r2SCAN with independent particles and HSE06's gap gives HfTb2N2S2 (Cmce) (gap: HSE06, wavelength: 589, thickness: 500) a polarization-dependent absorption edge shift of 0.43 eV, an abs. coeff. (589 nm) of 0.00 per μm, a maximum theoretical power conversion efficiency (PCE) of a solar absorber layer 500 nm thick of 8.9 % and an IPA optical dielectric constant of 6.99.

r2SCAN with independent particles and G0W0's gap predicts that strontium yttrate (Fd-3m) (gap: G0W0, wavelength: 589, thickness: 500) has a polarization-dependent absorption edge shift of 0.00 eV, an abs. coeff. (589 nm) of 0.00 per μm, an IPA optical dielectric constant of 3.23 and a V_d of 47.3.